{"formula": "HfZrN2Cl2", "sg": "#12", "xc": "PET-OMat-S+D3(BJ) (machine-learned potential)", "remark": "without LO-TO splitting", "top zone-centre optical mode [cm⁻¹]": 722}
{"formula": "YSc2InN4", "sg": "#119", "xc": "GGA-PBEsol", "remark": "without LO-TO splitting", "top zone-centre optical mode [cm⁻¹]": 510}
{"formula": "WMo6", "sg": "#12", "xc": "PET-OMAD-S (machine-learned potential)", "remark": "without LO-TO splitting", "top zone-centre optical mode [cm⁻¹]": 250}
{"formula": "InAuNiSn", "sg": "#156", "xc": "PET-OMat-S (machine-learned potential)", "remark": "without LO-TO splitting", "top zone-centre optical mode [cm⁻¹]": 214}
{"formula": "InGaAlAs3", "sg": "#44", "xc": "PET-OMAD-S (machine-learned potential)", "remark": "without LO-TO splitting", "top zone-centre optical mode [cm⁻¹]": 352}
{"formula": "PdNiGeSi", "sg": "Pmn21", "xc": "SevenNet-0 (machine-learned potential)", "remark": "doubtful: it relaxed to a cell whose proportions differ from the given one's by over 8%; without LO-TO splitting", "top zone-centre optical mode [cm⁻¹]": 370}
{"formula": "HfTiN", "sg": "#31", "xc": "MACE-MPA-0 (machine-learned potential)", "remark": "without LO-TO splitting", "top zone-centre optical mode [cm⁻¹]": 498}
{"formula": "ThRhAl", "sg": "#189", "xc": "GGA-PBEsol", "remark": "without LO-TO splitting", "top zone-centre optical mode [cm⁻¹]": 321}
{"formula": "BiSb3Se2Te4", "sg": "Cm", "xc": "MACE-MPA-0+D3(BJ) (machine-learned potential)", "remark": "without LO-TO splitting", "top zone-centre optical mode [cm⁻¹]": 179}
{"formula": "YSc4N5", "sg": "C2/m", "xc": "GGA-PBEsol", "remark": "without LO-TO splitting", "top zone-centre optical mode [cm⁻¹]": 614}
{"formula": "Ti2AuCu", "sg": "#99", "xc": "GGA-PBEsol", "remark": "without LO-TO splitting", "top zone-centre optical mode [cm⁻¹]": 307}
{"formula": "W2MoGe2Si4", "sg": "#42", "xc": "GGA-PBEsol", "remark": "without LO-TO splitting", "top zone-centre optical mode [cm⁻¹]": 417}